Calculated properties

[r2SCAN+rVV10] In₈SeSTe₆ (Cmm2, No. 35), external pressure of 1.5 GPa: volume = 29.4 Å³/atom
[PET-MAD-S 1.6+D3(BJ) (machine-learned potential)] B-alpha SnCsI₃: longitudinal speed of sound in a polycrystal = 2.491 km/s, transverse speed of sound in a polycrystal = 1.384 km/s, elastic Debye temperature = 127.2 K
[LAK] Al2TeSe, sheet, +2% biaxial strain in its plane: computed band gap = 2.16 eV
[r²SCAN] SnCdSTe (P3m1, No. 156): mean electron mass = 0.41 m_e
[PET-OMat-S (machine-learned potential)] ScLi₅N₂Te (P4/mmm, No. 123), lattice fixed to that of Li₅GaN₂Te: elastic constant C11 = 51.07 GPa, elastic constant C12 = 21.98 GPa, elastic constant C13 = 23.35 GPa, elastic constant C33 = 246.2 GPa, elastic constant C44 = -418.7 GPa
[PBE+U] Rh₄Eu₂BaGe₁₆ (I4/mmm, No. 139): largest spin moment on one atom = 6.730 μB
[PET-OMat-S (machine-learned potential)] Si₄GeSn₃ (Cm, No. 8): lowest optical phonon at the zone centre (negative if imaginary) = 53.21 cm⁻¹
[PET-OMat-S (machine-learned potential)] LuYSi₂O₇ (C2/m, No. 12), -1.5% (100) biaxial strain: energy relative to the unstrained cell = 3.902 meV/atom, mean in-plane stress, positive in tension = -3.219 GPa